Compound, Space group, Case, Theory, Result
orthorhombic TaW₅Mo₆, "Immm, orthorhombic", -, SevenNet-l3i5 (machine-learned potential), G_H 65.85 GPa; polycrystalline Young's modulus (Hill) 183.0 GPa; isotropic Poisson ratio (VRH) 0.390; longitudinal sound velocity v_l (polycrystalline) 5.038 km/s; shear sound speed (polycrystalline) 2.142 km/s; Θ_D (elastic) 285.1 K
MgAl6HfN8, C2/m, "In substituting for Al (site 1 of 3), 1 in 12", BEEF-vdW, energy of substitution 4.62 eV
triclinic InGa₆Sb₇, "P1, triclinic", "boron replacing gallium (BGa) (site 1 of 3), 1 in 12", DFT-PBEsol, unit-cell edge length a 6.107 Å; b 7.479 Å; cell length c 9.624 Å; average distance from the dopant site to its 4 nearest neighbors 2.327 Å; volume change per atom -3.469 %
tetragonal Mo₄Cr₅(110), "I4/mmm, tetragonal", 12.6 Å film, DFT (r2SCAN), specific surface energy 2.90 J m-2
trigonal MoVSe₂Te₂, "P3m1, trigonal", "tungsten replacing molybdenum (W_Mo), 1 in 4", DFT-PBEsol, DOS within ~0.4 eV of E_F 0.295 states/eV per atom; spin polarization P close to the Fermi level -25.10 %; net magnetic moment of the simulation cell (spin only) 3.405 Bohr magnetons; maximum atom-resolved spin moment 1.136 Bohr magnetons
tetragonal Pd₂InGa(110), "P4/mmm, tetragonal", 8.7 Å film, DFT (r2SCAN), specific surface energy 0.90 J m-2
monoclinic PdNiGe₂(010), "P2₁/m, monoclinic", 3.5 Å film, hybrid DFT (HSE06), WF 5.09 eV
cubic Ti₂NbIn(110), "Fm3̄m, cubic", 6.9 Å film, DFT-PBEsol, WF 4.41 eV